Calculated properties

## Ba2N2I (C2/c), on the lattice of Ba2N2Br
r2SCAN+SOC results
theoretical band gap: 0.00 eV

## Au-Cu compound AuCu2 (C2/m, no. 12)
HSE12s results
theoretical band gap: 0.00 eV

## CsCl-type PdAl, +2.25% [110]/[001] shear strain
HSE06 hybrid DFT results
theoretical band gap: 0.00 eV

## Ar (Pm-3n), at 6 GPa
RS-DDH results
theoretical band gap: 13.34 eV
measured: Ar (solid) at ambient pressure: band gap = 14.2 eV (between occupied and unoccupied single-particle bands)

## W-Ti-Al compound W2TiAl (P42/mmc, no. 131)
SCAN results
theoretical band gap: 0.00 eV

## 1T-hafnium disulfide (P-3m1, no. 164), uniaxial strain ε = +3% along [1-100]
GW (G0W0@HSE06) results
theoretical band gap: 2.19 eV
measured: HfS2 (P-3m1): band gap = 1.96 eV (n-type)

## Cs4BaSr3As2Sb2 (Fmm2)
HSE06 hybrid DFT results
theoretical band gap: 1.59 eV

## silver tin hydride (Ag2SnH6) (P-3m1, no. 164)
r2SCAN+SOC results
theoretical band gap: 0.00 eV

## CsCaP (P4/nmm), at 2 GPa
PBE0 results
theoretical band gap: 3.58 eV

## HfTiSi2O8 (C222, no. 21), uniaxial strain ε = -1.5% along [010]
HSE06 hybrid DFT results
theoretical band gap: 4.05 eV

## Mg3BeP2O (P4/mmm)
evGW0@r2SCAN results
theoretical band gap: 1.30 eV

## ThCr2Si2-type SrRh2As2
WC results
theoretical band gap: 0.00 eV

## silica (C2, no. 5)
BEEF-vdW results
theoretical band gap: 5.34 eV
measured: SiO2 (amorphous, fused silica): band gap = 9.0 eV (298 K)

## CsRbGeF4Br2 (I-4m2, no. 119)
HSE12s results
theoretical band gap: 5.61 eV

## Cu2NiSiO4 (P2/m, no. 10), uniaxial strain ε = -1.6% along [001]
GW (G0W0@HSE06) results
theoretical band gap: 3.42 eV

## chalcopyrite ZnSiP2 (I-42d), at 10 GPa
DFT (PBEsol) results
theoretical band gap: 0.94 eV
measured: ZnSiP2 (chalcopyrite, I-42d) at ambient pressure: band gap = 2.1 eV